- hexafluoroacetylacetone (enol) adsorbed on Si0.5Ge0.5(100)-(2×1), with one H on each dimer atom, coverage 0.82 per nm², reacted: C5H3O2F6 (with H from the surface, on Si): RPBE-D3//r²SCAN+rVV10 (remark: not checked against measurements; one random arrangement of the alloy; other products may be lower) adsorption energy of the reacted state relative to the gas-phase molecule (negative if exothermic) -1.26 eV
- Si-for-Co substitution at the Σ5 (310)[001] STGB of fluorite CoSi2, Γ = 1/0.89 nm⁻² (antisite atoms): r2SCAN (remark: not checked against measurements) E_seg,min (from a substitutional site in bulk CoSi2, negative if bound) -1.24 eV
- Zr5AlPb3 in P63/mcm, DFT-r2SCAN optimised crystal structure: LAK v_F (Fermi-surface average) 3.48 ×10⁵ m/s
- adsorbed Pd monomer on two Pd monolayers grown pseudomorphically on Ru(0001): r²SCAN+rVV10 (remark: this method missed its lab check on metal adatoms; the added element's arrangement is assumed) E_ads (vs. isolated atom, negative = bound) -3.205 eV
- ligand-dissociation step Mo(cyclo[CCHCHCHCH])(CO)2(NO)* ⟶ Mo(CO)2(NO)* + cyclo[CCHCHCHCH]* at the Mo(110) surface: harmonic transition-state theory on r²SCAN+rVV10//rev-vdW-DF2 (remark: the same calculation in rev-vdW-DF2 missed its lab check on barriers; the barrier may be far too high, as the path may not begin at the reactant's lowest pose; DFT didn't follow the whole path) log10 of the site-normalized backward rate constant in s⁻¹ at unit coverages, 300 °C -11.5
- Si(OH)3(OSi(OH)3) → Si(OH)3(OC(O)(CH3)) step in water (CH3COOH consumed, Si(OH)4 produced), 1 M undissociated species in pure water, implicit solvent only: r²SCAN-D4/SMD//B3LYP-D4 (remark: checked against only a few measurements) reaction Gibbs energy Δ_rG at 25 °C 23.9 kJ mol⁻¹
- adatom of S on free-standing pentagonal monolayer PdS2: HSE06 (remark: such sites, shapes and spins missed their lab check) overall spin moment when the charge is 0 0.0 Bohr magnetons, overall spin moment when the charge is -1 1 Bohr magnetons
- HMe-amd adsorbed on Ni/Si-terminated NiSi(111), HMe-amd: N,N'-dimethylacetamidine: rev-vdW-DF2 ΔZPE of adsorption 0.07 eV, q_ads (Bader) -1.35 e, change in work function due to adsorption of one adsorbate per 1.16 nm² -1.17 eV, highest unscaled harmonic adsorbate frequency ω_max 3232 cm-1
- 4H-SiC in P63mc, B at an interstitial site, 4H polytype, charge +1, atom: Si with 4 C at 1.84 to 1.94 Å and 1 B at 2.21 Å, 2.2 Å from the defect: r2SCAN ground-state partial charge on silicon from Bader analysis 2.74 e, Bader charge difference Δq of Si (defective minus pristine crystal) 0.00 e
- reaction of H3PO4 with Si(OSiH3)3(NHSiH3) in aqueous solution to form SiH3(NH2) and Si(OSiH3)3(OP(O)(OH)2), 1 M undissociated species in pure water, implicit solvent only: PBE0-D3(BJ)/SMD//B3LYP-D4 (remark: checked against only a few measurements) reaction Gibbs energy Δ_rG at 25 °C -24.5 kJ mol⁻¹
- SiO2(101) (α-cristobalite, 4.9 single silanols/nm²), band of the bend of OH bonded to Hf and Si (mixed with the wag of NH2 bonded to Hf and N; 2 modes per cell) at the reacting site after the step O-HfCl3* + N2H4 → O-HfCl2(NHNH2)* + HCl (earlier: HfCl4 binds at O-H and loses Cl as HCl), 1.6 nm² surface cell: r²SCAN+rVV10 (remark: the product may have lower forms) share of the assigned vibration in the band 30 %
- two-atom system of uncharged Mo and Hf in free space, lowest-lying state found, measured from the free-atom dissociation limit: scalar-relativistic MP2 (remark: not checked against measurements; lacks spin-orbit coupling, which matters here) interaction potential at an internuclear distance of 1.2 Å 71.37 eV, interaction potential at an internuclear distance of 1.3 Å 40.73 eV
- the reaction Ti(N(CH3)2)3(NH2)(Cp)* → Ti(HN(CH3)2)(N(CH3)2)2Cp(NH)* on N/Ti-terminated TiN(100): harmonic transition-state theory on RPBE//rev-vdW-DF2 (remark: further bonds break past the saddle) log10 of the forward rate coefficient in s⁻¹ at 200 °C 13.0, log10 of the forward rate coefficient in s⁻¹ at 300 °C 13.1, log10 of the forward rate coefficient in s⁻¹ at 400 °C 13.1, log10(k_rev/s⁻¹) at 300 °C 5.1
- gas-phase reaction [AgBr]2 → 2 AgBr: a collision-limit estimate on r²SCAN-D4//PBE0-D3(BJ) (remark: not checked against measurements) log₁₀ of the upper-bound high-pressure-limit rate coefficient in s⁻¹ at 200 °C -4.2, log₁₀ of the upper-bound high-pressure-limit rate coefficient in s⁻¹ at 300 °C -0.5, log₁₀ of the upper-bound high-pressure-limit rate coefficient in s⁻¹ at 400 °C 2.1
- a-GaZnO (Ga:Zn = 1:2), O atom (neighbours Ga at 1.84 Å (which has 3 O), Zn at 1.88 Å (4 O), Zn at 1.88 Å (4 O); 3.22 Å from the defect) at an O vacancy holding one H (charge 0; as H on metal; the missing O was bonded to 3 Ga; nearest metals Ga at 1.7 Å, Ga at 1.9 Å, Ga at 2.1 Å, Zn at 2.6 Å and Zn at 3.4 Å): LAK on r²SCAN geometries (remark: not checked against measurements; a learned potential made the glass; it may ionize in a larger cell; this form is never the stable one in HSE06) isotropic hyperfine interaction constant of the ¹⁷O nucleus -51.1 MHz, ¹⁷O hyperfine coupling A_xx (smallest-magnitude principal value) -39.8 MHz, ¹⁷O hyperfine tensor eigenvalue of second-largest magnitude -40.0 MHz, oxygen-17 principal hyperfine parameter A of largest magnitude -73.5 MHz
- Al2O3 film on the Al0.25Ga0.75N(0001) substrate, O vacancy (charge 0; 3.9 Å into the amorphous Al2O3 from the interface at the N face (000-1) of Al0.25Ga0.75N; nearest its centre are Al at 1.8 Å, Al at 2.0 Å and Al at 2.1 Å) in a stack: PBEsol on HSE06 geometries (remark: atoms' shifts narrowly missed their lab check; one small model of the interface; the glass has partly ordered) initial-state contribution to the defect-induced Al 2p binding-energy shift of an atom 1.8 Å from the defect's center -0.05 eV, initial-state contribution to the defect-induced Al 2p binding-energy shift of an atom 2.0 Å from the defect's center 0.14 eV, initial-state contribution to the defect-induced Al 2p binding-energy shift of an atom 2.1 Å from the defect's center -0.07 eV, initial-state contribution to the defect-induced Al 2p binding-energy shift of an atom 2.2 Å from the defect's center -0.06 eV, initial-state contribution to the defect-induced O 1s binding-energy shift of an atom 2.4 Å from the defect's center 0.19 eV, initial-state contribution to the defect-induced O 1s binding-energy shift of an atom 2.5 Å from the defect's center 0.24 eV
- rutile SnO2 in P42/mnm, Sn-site Ge: HSE06 (remark: this charge state isn't settled) shortest Ge–O bond length, q = +2 1.79 angstrom, magnitude of the Ge displacement from its lattice site for defect charge +2 0.32 angstrom
- InGaZnO4 in P2/m, Ga-site Sb, Ga and Zn ordered in rows, charge +2, atom: Ga with 4 O at 1.86 to 1.95 Å, 3.2 Å from the defect: r2SCAN ground-state partial charge on gallium from Bader analysis 1.91 e, Bader charge difference Δq of Ga (defective minus pristine crystal) -0.02 e
- gaseous ReO3, name: rhenium trioxide: ωB97X-D3(BJ) net Hirshfeld charge on the Re atom 0.87 e, net charge on each O atom from Hirshfeld population analysis -0.29 e, spin population (Hirshfeld) of the rhenium atom 0.95, Hirshfeld atomic spin population of each O 0.02
- aqueous cleavage of the Si-Si bond of SiH2-SiH2 in the ring SiH2(SiH2)5 (a cluster model of amorphous silicon) by water, associative reaction in pure water with 3 more waters included explicitly: LC-ωPBE-D3(BJ)/SMD//B3LYP-D4 (remark: this method missed its lab check; in ωB97M-V/SMD it lies below a neighboring minimum, so is no barrier from that side) free energy of activation from the separated reactants to the first transition state at 25 °C (Si–O bond formation with 2 hydrogen transfers) 120.7 kJ mol⁻¹, Gibbs free energy of TS3 (2 H transfers) relative to the separated reactants at 25 °C 115.6 kJ mol⁻¹
- two-atom system of uncharged Te and W in free space, lowest state identified, spin-unrestricted SCF: scalar-relativistic r²SCAN difference between the numbers of majority- and minority-spin electrons at 1 Å 0.00, difference between the numbers of majority- and minority-spin electrons at 1.1 Å 0.00, difference between the numbers of majority- and minority-spin electrons at 1.2 Å 0.00, difference between the numbers of majority- and minority-spin electrons at 1.3 Å 0.00, difference between the numbers of majority- and minority-spin electrons at 1.4 Å 2, difference between the numbers of majority- and minority-spin electrons at 1.5 Å 2
- gas-phase dissociative electron attachment e⁻ + Et2S2 → CH3CHSSCH2CH3⁻ + H, parent molecule: diethyl disulfide: B2GP-PLYP-D3(BJ)//ωB97X-D3(BJ) (remark: not checked against measurements) thermochemical threshold at 0 K 2.30 eV
- otherwise H-passivated (110) surface of Ge, band of the bend of GeH bonded to three Ge (4 modes per cell) at the reacting site before the step H2S(g) → SH* + H* (at two bonded surface atoms (bare Ge and bare Ge)), 1.4 nm² surface cell: r²SCAN+rVV10 lowest harmonic normal-mode frequency within the band 569 cm-1, upper end of the band's harmonic frequency range 580 cm-1
- slab model of the tetragonal HfO2 (110) surface (P42/nmc, free-standing, 6 cation layers), top and bottom surfaces each with 1 NH3 added per 26 Å², Miller indices of the 3.6 × 3.6 × 5.2 Å cell: r²SCAN+rVV10 (remark: not checked against measurements; the film left that phase as it relaxed, and what it became depends on the search; the bare film was held to its symmetry) E_ads per NH3 on the clean slab (negative if exothermic) -2.726 eV
- gas-phase reaction Mo(cyclo[CH2CHCHCHCHCHCH])(CO)2 + Si(OH)2(OSiH3)2 → MoH(cyclo[CH2CHCHCHCHCHCH])(OSi(OH)(OSiH3)2)(CO)2, second reactant: a molecular model of a geminal silanol; surface modeled: silica: ωB97M-V//ωB97X-D3(BJ) (remark: not checked against measurements) H(TS) − H(separated reactants) at 298 K on the singlet (S = 0) surface -7.4 kJ mol⁻¹
- tetragonal SrSi2, DFT-r2SCAN optimised crystal structure: r²SCAN + spin-orbit coupling product of bulk resistivity and electron mean free path for current along a, with constant mean free path 21.1 ×10⁻¹⁶ Ω m², product of bulk resistivity and electron mean free path for current along c, with constant mean free path 36.1 ×10⁻¹⁶ Ω m², ratio λ/⟨σ⟩ of mean free path to direction-averaged conductivity (constant λ) 24.5 ×10⁻¹⁶ Ω m²
- the reaction cyclo[CH(SiCl2)CHCHCHCH]* → cyclo[CH(SiCl)CHCHCHCH]* + Cl* on Si-terminated TiSi(210) (axes b < c < a): rev-vdW-DF2 (remark: not checked against measurements) reaction energy with each species adsorbed separately -0.09 eV
- atomic B on the Si-terminated TaSi2(10-12) surface, 1.0 B atoms/nm², most stable site: RPBE on rescaled rev-vdW-DF2 geometries (remark: the same calculation in rev-vdW-DF2 missed its lab check on pure metals) ΔE_B = E(B*) + (3/2) E(H2, gas) − E(*) − E(BH3, gas) -0.72 eV
- gaseous ZrCl4(OH2), name: aquatetrachlorozirconium: ωB97X-D3(BJ) ZPVE 0.819 eV, lowest harmonic vibrational frequency 58 cm-1, largest harmonic wavenumber 3908 cm-1
- unsupported 6-cation-layer (001) slab cleaved from ferroelectric o-Hf0.5Zr0.5O2 (Pca21), polar axis c, Hf and Zr in alternate planes, with 2 × (F⁻ added on the positive face and O replaced by F on the negative face) per 26 Å² cell, faces named by its polarization as cut: r²SCAN on r²SCAN+rVV10 geometries (remark: not checked against measurements; the film left that phase as it relaxed, and what it became depends on the search) surface excess energy per unit area, averaged over the top and bottom surfaces and referenced to the crystal and free HF and H2O at 0 K -0.262 J/m², E_rel w.r.t. bulk monoclinic P21/c, HF(g) and H2O(g) at 0 K -16.7 meV per cation, difference in vacuum energy level, positively poled face minus negatively poled face 0.01 eV
- amorphous TiO2 surface with an OH density of 4.1 nm⁻², reaction SiMe2(NMe2)2 → SiMe2(NMe2)* + NMe2* (SiMe2(NMe2)2 = bis(dimethylamino)dimethylsilane), 10 Pa gas pressure, 1.46 nm² cell: transition-state theory on optB88-vdW//r²SCAN+rVV10 (remark: r2SCAN+rVV10 missed its lab check on sticking probabilities; a lower path may exist; one patch of a glass that a learned potential made; with estimated vibrations) log10 k_fwd (k_fwd in s⁻¹, adsorbed reactant) at 250 °C 1.0
- the reaction Ti(CH3)* → Ti(CH2)* + H* on Si-terminated C54-TiSi2(111): RPBE//rev-vdW-DF2 (remark: this method puts whole depositions too far uphill) reaction energy with each species adsorbed separately 0.59 eV